MACE-MPA-0 (machine-learned potential) run on HgCdSTe [P3m1] finished: formation energy = -0.3 eV per atom
PET-OMAD-S+D3(BJ) (machine-learned potential) run on Cs2HgTe [Fm-3m] finished: formation energy = -0.8 eV per atom
PBEsol run on BaSnTi2O6 [Amm2] finished: formation energy = -2.8 eV per atom
PBE run on monoclinic InGaAl2Sb4 [Pm, No. 6] finished: formation energy = -0.1 eV per atom